DFT results

According to rVV10, a neutral Br vacancy defect (3-fold site) in Br4 Rb1 S1 Ta1 [C2] (28-atom simulation cell) (remark: doubtful: the moment doesn't fit the electron count, so bands are partly filled on this k-mesh) has a total magnetization of the cell of 0.900 μB and a maximum local spin moment of 0.253 μB.
According to r²SCAN+rVV10, a neutral Br vacancy defect in Br6 Cs2 Mn1 Sr1 [P-3m1] (30-atom simulation cell) (remark: doubtful: the run may have ended in a false, metastable or unconverged electronic or spin state) has a total magnetization of the cell of 14.01 μB and a maximum local spin moment of 4.457 μB.
According to DD-PBE0, a neutral C vacancy defect (site 1 of 4) in C6 Si5 Sn1 [Pmm2] (72-atom simulation cell) (remark: doubtful) has a total magnetization of the cell of 0.000 μB.
According to PBEsol, a neutral Bi vacancy defect (site 1 of 2) in Bi2 Cs1 Mg2 Rb1 [P4mm] (24-atom simulation cell) (remark: doubtful) has a total magnetization of the cell of 0.332 μB and a maximum local spin moment of 0.019 μB.
According to r2SCAN, Sb substituting for Zr in BZO [R-3c] (1/6 substitution) has a total magnetization of the cell of 1 μB and a maximum local spin moment of 0.226 μB.
According to vdW-DF-C09, Pt substituting for Y (site 2 of 4) in Ba3 O9 Y4 [R3] (1/8 substitution) has a total magnetization of the cell of 1 μB and a maximum local spin moment of 0.446 μB.
According to PBEsol, Ta substituting for Y (11-fold site) in Ni1 Sb2 Y6 [P-62m] (1/18 substitution) (remark: doubtful) has a total magnetization of the cell of 0.001 μB.
At the vdW-DF-C09 level, a neutral Ti-on-Cu antisite in Cu1 Rh1 Sn1 Ti1 [F-43m] (32-atom simulation cell) (remark: doubtful: the moment doesn't fit the electron count, so bands are partly filled on this k-mesh) shows a total magnetization of the cell of 2.547 μB and a maximum local spin moment of 0.969 μB.
According to r2SCAN, Cl substituting for O in tetragonal spinel GeCu2O4 (1/16 substitution) (remark: doubtful) has a total magnetization of the cell of 0.019 μB and a maximum local spin moment of 0.641 μB.
At the r²SCAN+rVV10 level, Mn substituting for Cu in stannite Cu2CdSnSe4 [I-42m] (1 in 10) (remark: doubtful: the moment doesn't fit the electron count, so bands are partly filled on this k-mesh) shows a total magnetization of the cell of 4.382 μB and a maximum local spin moment of 4.346 μB.
At the HSE06 level, Br substituting for P in wurtzite boron monophosphide [P6_3mc] (dopant: Br, 4.17%) shows a total magnetization of the cell of 0.000 μB and a maximum local spin moment of 0.000 μB.
According to r2SCAN, Nb substituting for U in alpha-UH2O4 (1/8 substitution) has a total magnetization of the cell of 1 μB and a maximum local spin moment of 0.288 μB.